Calculated properties

- Ag6Ga5Al (C2/m): r2SCAN ρ × λ (worst axis) 12.8 ×10⁻¹⁶ Ω m²
- orthorhombic Ag₂Na₂Br₅ (#46): r2SCAN+rVV10 ρ × λ (worst axis) 53.8 ×10⁻¹⁶ Ω m²